First-principles data

crystal, space group, method, result
ScZn2SbO6, R3, MACE-MPA-0 (machine-learned potential), elastic constant C44 67.29 GPa; ν_VRH 0.302; longitudinal wave speed cL in a polycrystal 6.699 km s⁻¹; transverse sound velocity vt of the polycrystalline aggregate 3.566 km s⁻¹; Debye temperature from elastic constants 525.5 K
PdNi3Ge2, P4mm, PET-OMat-S (machine-learned potential), frequency of the lowest Γ-point optical mode (negative values denote imaginary frequencies) 88.04 cm⁻¹